Simulation summary

wurtzite GaN (P63mc), Li on Ga's site next to Sc on Ga's site, charge 0, spin 1, about Cs symmetry, nucleus: Li with 4 N at 1.93 to 2.22 Å, part of the defect, 2.22 Å from the atom with the most spin; r2SCAN on HSE06 geometries; isotropic hyperfine constant a(⁷Li): -8.16 MHz; axial component b of the ⁷Li hyperfine tensor (A∥ = A_iso + 2b): -1.27 MHz; quadrupole coupling constant χ(⁷Li): 0.33 MHz; site spin magnetisation (Voronoi-cell integration): 0.048 electrons
indium gallium zinc oxide (P2/m, no. 10), zinc-on-gallium antisite defect neighboring lithium incorporated on the zinc sublattice, Ga and Zn ordered in rows, charge +1, spin 3/2, about C1 symmetry, nucleus: Li with 5 O at 1.91 to 2.31 Å, part of the defect, 1.97 Å from the atom with the most spin; r2SCAN on HSE06 geometries; isotropic hyperfine constant a(⁷Li): -2.03 MHz; axial component b of the ⁷Li hyperfine tensor (A∥ = A_iso + 2b): 0.84 MHz; quadrupole coupling constant χ(⁷Li): 0.11 MHz; site spin magnetisation (Voronoi-cell integration): -0.010 electrons
beta-gallium sesquioxide (C2/m, no. 12), lithium interstitial defect neighboring lithium incorporated on the gallium sublattice, charge 0, spin 1/2, on the Ga site with 4 O at a mean 1.84 Å, about C1 symmetry, nucleus: Li with 3 O at 1.79 to 1.95 Å, 1 Li at 2.24 Å and 1 Ga at 2.49 Å, part of the defect, 3.14 Å from the atom with the most spin; PBEsol on HSE06 geometries (remark: a lower, rearranged state exists); isotropic hyperfine constant a(⁷Li): -0.26 MHz; axial component b of the ⁷Li hyperfine tensor (A∥ = A_iso + 2b): 0.53 MHz; site spin magnetisation (Voronoi-cell integration): 0.000 electrons